Computed values

* alpha-Al2O3 [R-3c, no. 167], point defect Mg(i), +2 charge state, excluding phonon scattering by free carriers, isotropic average: PBEsol (partly with r²SCAN force constants) + T-matrix and Boltzmann transport (remark: the same calculation in r2SCAN missed its lab check on dopants that give free carriers; the defect's scattering is probably a little low) defect concentration at which κ_latt(300 K) is 10% below its defect-free value 4.6e+19 per cm³, defect concentration at which κ_latt(300 K) is 50% below its defect-free value 8.9e+20 per cm³
* β-SiC, point defect Mo(Si), q = +2, no scattering by free electrons or holes: HSE06 (partly with r²SCAN force constants) + T-matrix and Boltzmann transport (remark: the same calculation in r2SCAN missed its lab check on dopants that give free carriers; the defect's scattering is probably a little low; may not be converged in the phonon mesh; from a small supercell, whose images affect the defect strongly) defect concentration at which κ_latt(300 K) is 10% below its defect-free value 2.1e+18 per cm³, defect concentration at which κ_latt(300 K) is 50% below its defect-free value 4.6e+19 per cm³
* wurtzite AlN [P63mc], interstitial B, charge +1, no free-carrier scattering, averaged over directions: r²SCAN + T-matrix and Boltzmann transport (remark: this method missed its lab check on dopants that give free carriers; the defect's scattering is probably a little low) defect concentration at which κ_latt(300 K) is 10% below its defect-free value 5.2e+18 per cm³, defect concentration at which κ_latt(300 K) is 50% below its defect-free value 8.4e+19 per cm³
* beta-Si3N4, point defect As(Si), q = -1, As relaxed off-site to a vacancy–interstitial-like geometry, no electron–phonon scattering, isotropic average: PBEsol (partly with r²SCAN force constants) + T-matrix and Boltzmann transport (remark: the same calculation in r2SCAN missed its lab check on dopants that give free carriers; the defect's scattering is probably a little low; may not be converged in the phonon mesh; this method makes the pure crystal's conductivity far too high; a defect's relative effect may be much too large) defect concentration at which κ_latt(300 K) is 10% below its defect-free value 4.2e+18 per cm³, defect concentration at which κ_latt(300 K) is 50% below its defect-free value 6.2e+19 per cm³
* C [Fd-3m], O on C's site, neutral, 2 unpaired electrons: PBEsol (partly with r²SCAN force constants) + T-matrix and Boltzmann transport (remark: the same calculation in r2SCAN missed its lab check; leaves out scattering by the defect's spin or reorientation; from a small supercell, whose images affect the defect strongly) defect concentration at which κ_latt(300 K) is 10% below its defect-free value 2.5e+18 per cm³, defect concentration at which κ_latt(300 K) is 50% below its defect-free value 3.8e+19 per cm³
* diamond-cubic Ge [Fd-3m, no. 227], point defect Mg(Ge), q = -2, no scattering by free electrons or holes: HSE06 (partly with r²SCAN force constants) + T-matrix and Boltzmann transport (remark: the same calculation in r2SCAN missed its lab check on dopants that give free carriers) defect concentration at which κ_latt(300 K) is 10% below its defect-free value 7.9e+18 per cm³, defect concentration at which κ_latt(300 K) is 50% below its defect-free value 1.6e+20 per cm³
* monoclinic Ga2O3, point defect Sc(Ga), oct. Ga site, uncharged, direction-averaged: HSE06 (partly with r²SCAN force constants) + T-matrix and Boltzmann transport (remark: the same calculation in r2SCAN missed its lab check) defect concentration at which κ_latt(300 K) is 10% below its defect-free value 4.6e+20 per cm³
* rhombohedral ZnInGaO4 [R3m, no. 160], vanadium-for-Zn substitution, ordered host, defect charge +3, carrier scattering of phonons omitted, direction-averaged: HSE06 (partly with r²SCAN force constants) + T-matrix and Boltzmann transport (remark: the same calculation in r2SCAN missed its lab check on dopants that give free carriers; the defect's scattering is probably a little low; the real, disordered material conducts heat much less well) defect concentration at which κ_latt(300 K) is 10% below its defect-free value 1.5e+19 per cm³, defect concentration at which κ_latt(300 K) is 50% below its defect-free value 3.3e+20 per cm³
* B1 MgO, point defect Li(i), q = +1, no scattering by free electrons or holes: PBEsol (partly with r²SCAN force constants) + T-matrix and Boltzmann transport (remark: the same calculation in r2SCAN missed its lab check on dopants that give free carriers; the defect's scattering is probably a little low) defect concentration at which κ_latt(300 K) is 10% below its defect-free value 3.4e+19 per cm³, defect concentration at which κ_latt(300 K) is 50% below its defect-free value 5.3e+20 per cm³
* zinc-blende GaAs [F-43m, no. 216], point defect F(i), q = -1, no scattering by free electrons or holes: PBEsol (partly with r²SCAN force constants) + T-matrix and Boltzmann transport (remark: the same calculation in r2SCAN missed its lab check on dopants that give free carriers; the defect's scattering is probably a little low) defect concentration at which κ_latt(300 K) is 10% below its defect-free value 7.6e+18 per cm³, defect concentration at which κ_latt(300 K) is 50% below its defect-free value 1.9e+20 per cm³
* zinc-blende InP, point defect F(i), q = -1, no scattering by free electrons or holes: HSE06 (partly with r²SCAN force constants) + T-matrix and Boltzmann transport (remark: the same calculation in r2SCAN missed its lab check on dopants that give free carriers; the defect's scattering is probably a little low) defect concentration at which κ_latt(300 K) is 10% below its defect-free value 9.2e+18 per cm³, defect concentration at which κ_latt(300 K) is 50% below its defect-free value 1.3e+20 per cm³
* cubic GaSb, point defect Te(Sb), q = +1, no scattering by free electrons or holes: r²SCAN + T-matrix and Boltzmann transport (remark: this method missed its lab check on dopants that give free carriers; the defect's scattering is probably a little low) defect concentration at which κ_latt(300 K) is 10% below its defect-free value 9e+19 per cm³
* cubic AlAs, vanadium-for-Al substitution, uncharged, 2 unpaired e⁻: PBEsol (partly with r²SCAN force constants) + T-matrix and Boltzmann transport (remark: the same calculation in r2SCAN missed its lab check; leaves out scattering by the defect's spin or reorientation) defect concentration at which κ_latt(300 K) is 10% below its defect-free value 1.5e+19 per cm³, defect concentration at which κ_latt(300 K) is 50% below its defect-free value 2.1e+20 per cm³
* monoclinic ZrO2, point defect Al(Zr), -1 charge state, excluding phonon scattering by free carriers, isotropic average: r²SCAN + T-matrix and Boltzmann transport (remark: this method missed its lab check on dopants that give free carriers; the defect's scattering is probably a little low; the host's anharmonic force constants fit less well than usual) defect concentration at which κ_latt(300 K) is 10% below its defect-free value 7.9e+19 per cm³
* bixbyite In2O3, point defect Fe(In), S6-symmetric In site, charge +2, 3 unpaired electrons, no free-carrier scattering: PBEsol (partly with r²SCAN force constants) + T-matrix and Boltzmann transport (remark: the same calculation in r2SCAN missed its lab check on dopants that give free carriers; the defect's scattering is probably a little low; leaves out scattering by the defect's spin or reorientation; the change in the bonds probably reaches beyond the atoms calculated) defect concentration at which κ_latt(300 K) is 10% below its defect-free value 7.9e+19 per cm³
* rutile GeO2 [P42/mnm, no. 136], point defect N(O), -1 charge state, excluding phonon scattering by free carriers, isotropic average: PBEsol (partly with r²SCAN force constants) + T-matrix and Boltzmann transport (remark: the same calculation in r2SCAN missed its lab check on dopants that give free carriers; the defect's scattering is probably a little low) defect concentration at which κ_latt(300 K) is 10% below its defect-free value 2.7e+20 per cm³
* wurtzite InN [P63mc], interstitial H, charge +1, no free-carrier scattering, averaged over directions: HSE06 (partly with r²SCAN force constants) + T-matrix and Boltzmann transport (remark: the same calculation in r2SCAN missed its lab check on dopants that give free carriers; the defect's scattering is probably a little low; from a small supercell, whose images affect the defect strongly; rough, as an atom is too loosely held to be harmonic) defect concentration at which κ_latt(300 K) is 10% below its defect-free value 7.9e+18 per cm³, defect concentration at which κ_latt(300 K) is 50% below its defect-free value 1.1e+20 per cm³
* wurtzite GaN [P63mc, no. 186], point defect P(Ga), +2 charge state, excluding phonon scattering by free carriers, isotropic average: HSE06 (partly with r²SCAN force constants) + T-matrix and Boltzmann transport (remark: the same calculation in r2SCAN missed its lab check on dopants that give free carriers; the defect's scattering is probably a little low) defect concentration at which κ_latt(300 K) is 10% below its defect-free value 9.8e+18 per cm³, defect concentration at which κ_latt(300 K) is 50% below its defect-free value 2.4e+20 per cm³
* wurtzite BeO [P63mc, no. 186], point defect F(i), -1 charge state, excluding phonon scattering by free carriers, isotropic average: PBEsol (partly with r²SCAN force constants) + T-matrix and Boltzmann transport (remark: the same calculation in r2SCAN missed its lab check on dopants that give free carriers; the defect's scattering is probably a little low) defect concentration at which κ_latt(300 K) is 10% below its defect-free value 5e+18 per cm³, defect concentration at which κ_latt(300 K) is 50% below its defect-free value 6e+19 per cm³
* wurtzite ZnO [P63mc, no. 186], point defect F(O), +1 charge state, excluding phonon scattering by free carriers, isotropic average: HSE06 (partly with r²SCAN force constants) + T-matrix and Boltzmann transport (remark: the same calculation in r2SCAN missed its lab check on dopants that give free carriers; the defect's scattering is probably a little low) defect concentration at which κ_latt(300 K) is 10% below its defect-free value 4.8e+19 per cm³, defect concentration at which κ_latt(300 K) is 50% below its defect-free value 8.5e+20 per cm³
* diamond cubic Si [Fd-3m], Hf on Si's site, neutral, Hf relaxed off the site: PBEsol (partly with r²SCAN force constants) + T-matrix and Boltzmann transport (remark: the same calculation in r2SCAN missed its lab check; from a small supercell, whose images affect the defect strongly) defect concentration at which κ_latt(300 K) is 10% below its defect-free value 9.3e+17 per cm³, defect concentration at which κ_latt(300 K) is 50% below its defect-free value 2.5e+19 per cm³
* zinc-blende BP [F-43m, no. 216], point defect Cu(i), q = +1, no scattering by free electrons or holes: PBEsol (partly with r²SCAN force constants) + T-matrix and Boltzmann transport (remark: the same calculation in r2SCAN missed its lab check on dopants that give free carriers) defect concentration at which κ_latt(300 K) is 10% below its defect-free value 1.4e+18 per cm³, defect concentration at which κ_latt(300 K) is 50% below its defect-free value 4.3e+19 per cm³
* zinc-blende GeSi [F-43m], Zn on Si's site, ordered model, charge -2, no free-carrier scattering: HSE06 (partly with r²SCAN force constants) + T-matrix and Boltzmann transport (remark: the same calculation in r2SCAN missed its lab check on dopants that give free carriers; the real, disordered material conducts heat much less well) defect concentration at which κ_latt(300 K) is 10% below its defect-free value 3.6e+18 per cm³, defect concentration at which κ_latt(300 K) is 50% below its defect-free value 7.2e+19 per cm³
* zinc-blende AlP [F-43m], As on Al's site, neutral: r²SCAN + T-matrix and Boltzmann transport (remark: this method missed its lab check) defect concentration at which κ_latt(300 K) is 10% below its defect-free value 2.3e+18 per cm³, defect concentration at which κ_latt(300 K) is 50% below its defect-free value 4.2e+19 per cm³
* cubic AlSb [F-43m, no. 216], point defect N(Sb), electrically neutral: PBEsol (partly with r²SCAN force constants) + T-matrix and Boltzmann transport (remark: the same calculation in r2SCAN missed its lab check) defect concentration at which κ_latt(300 K) is 10% below its defect-free value 7.1e+18 per cm³, defect concentration at which κ_latt(300 K) is 50% below its defect-free value 1.2e+20 per cm³